Calculated properties

crystal, symmetry, theory, result
Ni21Sn2B6, #225, r2SCAN, density ρ 8.84 g/cm³; decomposition energy ΔEd (compound minus competing phases) -24 meV/atom; energy of cohesion 5.14 eV atom⁻¹; density of states at the Fermi level 0.55 per eV per atom
Ba15FeP48, P1, r²SCAN+rVV10, density ρ 3.78 g/cm³; decomposition energy ΔEd (compound minus competing phases) 64 meV/atom; energy of cohesion 4.02 eV atom⁻¹
KHgBr3, #15, r²SCAN+rVV10, density ρ 4.70 g/cm³; decomposition energy ΔEd (compound minus competing phases) 43 meV/atom; energy of cohesion 2.31 eV atom⁻¹
V2RuPt, #139, r2SCAN, density ρ 11.93 g/cm³; decomposition energy ΔEd (compound minus competing phases) 70 meV/atom; energy of cohesion 5.76 eV atom⁻¹; density of states at the Fermi level 0.81 per eV per atom
Fe2Co13, #12, r2SCAN, density ρ 8.88 g/cm³; decomposition energy ΔEd (compound minus competing phases) 53 meV/atom; energy of cohesion 4.72 eV atom⁻¹; density of states at the Fermi level 0.67 per eV per atom
Sc9In3O2, #164, r2SCAN, density ρ 4.84 g/cm³; decomposition energy ΔEd (compound minus competing phases) 9 meV/atom; energy of cohesion 4.76 eV atom⁻¹; density of states at the Fermi level 0.57 per eV per atom
C6O3N6, #176, r²SCAN+rVV10, density ρ 1.79 g/cm³; decomposition energy ΔEd (compound minus competing phases) 507 meV/atom; energy of cohesion 5.50 eV atom⁻¹
La2Si3O9, #176, r²SCAN+rVV10, density ρ 4.23 g/cm³; decomposition energy ΔEd (compound minus competing phases) 56 meV/atom; energy of cohesion 6.85 eV atom⁻¹
MoTeSe, Pnma, r²SCAN+D4, density ρ 7.07 g/cm³; decomposition energy ΔEd (compound minus competing phases) 14 meV/atom
La5Pt2O12, #12, r2SCAN, density ρ 7.22 g/cm³; decomposition energy ΔEd (compound minus competing phases) -16 meV/atom; energy of cohesion 6.15 eV atom⁻¹; density of states at the Fermi level 0.30 per eV per atom
NaAu2Sb2, C2/m, r²SCAN+rVV10, density ρ 8.99 g/cm³; energy of cohesion 3.10 eV atom⁻¹; density of states at the Fermi level 0.21 per eV per atom
Ba2PdAl, #160, r²SCAN+rVV10, density ρ 4.44 g/cm³; decomposition energy ΔEd (compound minus competing phases) 38 meV/atom; energy of cohesion 3.60 eV atom⁻¹; density of states at the Fermi level 0.75 per eV per atom